compound  system  theory  result
first transition state in the aqueous cleavage of the Ge-Ge bond of Ge(OH)2-Ge on an edge of a ten-atom cage cut from germanium and capped with H, as on a (100) face (a cluster model of germanium) by F⁻  3 further explicit waters, etchant at 1 mol/L, associative path; at this point: Ge-F forms  ωB97M-V/SMD//B3LYP-D4  Ge-Ge Wiberg bond order (bond to the leaving group) 0.85; intrinsic atomic orbital charge on the central Ge 1.03 e; intrinsic atomic orbital charge on the leaving Ge -0.06 e; Ge-F Wiberg bond order (forming bond) 0.21
the intermediate in the aqueous cleavage of the Ge-Ge bond of GeH(GeH3)2-GeH3 (a cluster model of germanium) by HF2⁻ with NH4⁺  3 further explicit waters, etchant at 1 mol/L, its parts already together, direct path with no adduct; at this point: with the bond broken and a new group on the center  ωB97M-V/SMD//B3LYP-D4  Ge-Ge Wiberg bond order (bond to the leaving group) 0.12; intrinsic atomic orbital charge on the central Ge 0.46 e; intrinsic atomic orbital charge on the leaving Ge -0.25 e; Ge-F Wiberg bond order (new bond) 0.37